Computed values

When Be2SiS4 in I-4 is calculated with r2SCAN, averaged at 300 K, the average hole effective mass is 1.11 mₑ. We ran r2SCAN+D4, averaged at 300 K on Ge5Te4S in R3m and found that its average hole effective mass is 0.56 mₑ. We ran a calculation of effective masses (r2SCAN on HSE06's structure, without spin-orbit coupling) on the thallium yttrium oxide TlYO<sub>2</sub> in P6<sub>3</sub>/mmc and found that its average hole effective mass is 0.81 mₑ, its conduction-band density of states effective mass is 2.92 mₑ, its lightest principal electron mass is 0.46 mₑ, its heaviest principal electron mass is 5.70 mₑ, its vertical energy gap from the conduction band edge to the next band up is 0.08 eV and its m*<sub>DOS</sub>,h is 1.27 mₑ. When the tungsten sulfide WS<sub>4</sub> in C2 is calculated with r2SCAN+D4, averaged at 300 K, the average hole effective mass is 1.68 mₑ. We ran r2SCAN+rVV10, averaged at 300 K on β-BiI and found that its average hole effective mass is 0.50 mₑ. When KCdPS<sub>4</sub> in I-4 is calculated with r2SCAN+rVV10, averaged at 300 K, the average hole effective mass is 0.94 mₑ. When chalcopyrite ZnGeP2 in I-42d is calculated with a calculation of effective masses (r2SCAN on HSE06's structure, without spin-orbit coupling), the average hole effective mass is 0.39 mₑ, the conduction-band density of states effective mass is 1.11 mₑ, the lightest principal electron mass is 0.31 mₑ, the heaviest principal electron mass is 0.47 mₑ, the vertical energy gap from the conduction band edge to the next band up is 0.39 eV and the m*<sub>DOS</sub>,h is 0.48 mₑ. In experiments on it, the hole mass is 0.5 m_e (chalcopyrite). When the thallium lutetium selenide TlLuSe<sub>2</sub> in R-3m is calculated with r2SCAN+rVV10, averaged at 300 K, the average hole effective mass is 0.27 mₑ. When the thallium indium sulfide TlIn<sub>5</sub>S<sub>8</sub> in Cm is calculated with r2SCAN, averaged at 300 K, the average hole effective mass is 1.70 mₑ. When ordered In<sub>0.5</sub>Ga<sub>0.5</sub>Te in R3m is calculated with a calculation of effective masses (r2SCAN on HSE06+D3's structure, without spin-orbit coupling), the average hole effective mass is 0.21 mₑ, the conduction-band density of states effective mass is 1.15 mₑ, the lightest principal electron mass is 0.27 mₑ, the heaviest principal electron mass is 0.51 mₑ, the vertical energy gap from the conduction band edge to the next band up is 0.56 eV and the m*<sub>DOS</sub>,h is 0.36 mₑ. When Zn<sub>3</sub>Te<sub>2</sub>I<sub>2</sub> in Pmn2<sub>1</sub> is calculated with r2SCAN+D4, averaged at 300 K, the average hole effective mass is 1.15 mₑ. When ordered LuOI<sub>0.5</sub>Cl<sub>0.5</sub> in P4mm is calculated with r2SCAN, averaged at 300 K, the average hole effective mass is 0.70 mₑ. When MgMnBr6 in R-3 is calculated with r2SCAN+rVV10, averaged at 300 K, the average hole effective mass is 1.14 mₑ. When the magnesium zinc arsenide MgZn<sub>2</sub>As<sub>2</sub> in P-3m1 is calculated with a calculation of effective masses (r2SCAN on HSE06's structure, without spin-orbit coupling), the average hole effective mass is 0.80 mₑ, the conduction-band density of states effective mass is 0.69 mₑ, the lightest principal electron mass is 0.18 mₑ, the heaviest principal electron mass is 0.20 mₑ, the vertical energy gap from the conduction band edge to the next band up is 1.46 eV and the m*<sub>DOS</sub>,h is 1.72 mₑ. When Ba2ThMn2As4 in R-3m is calculated with r2SCAN, averaged at 300 K, the average hole effective mass is 0.70 mₑ. We ran r2SCAN+rVV10, averaged at 300 K on ordered TlI<sub>0.5</sub>Br<sub>0.5</sub> in Cmcm and found that its average hole effective mass is 0.47 mₑ.